Calculated properties

α-Al2O3 [R-3c], F on O's site next to Zn on Al's site, charge +1, spin 1/2, about C1 symmetry, nucleus: Al with 6 O at 1.83 to 1.99 Å, 1.91 Å from the atom with the most spin by DFT-HSE06 -> ²⁷Al nuclear quadrupole coupling constant (NQCC) -3.05 MHz, nuclear quadrupole coupling asymmetry η 0.46, N↑ − N↓ in the atom's Voronoi cell -0.008 electrons, N_s↑ − N_s↓ in the atom's PAW sphere -0.002 electrons, PAW-sphere p spin population of the atom -0.004 electrons, d-orbital spin population in the atom's PAW sphere -0.001 electrons
AlN, platinum-on-aluminum substitution, charge -1, spin 1, about Cs symmetry, nucleus: Al with 4 N at 1.89 to 1.90 Å, 4.95 Å from the atom with the most spin by PBEsol on HSE06 geometries -> ²⁷Al nuclear quadrupole coupling constant (NQCC) 1.33 MHz, N↑ − N↓ in the atom's Voronoi cell 0.008 electrons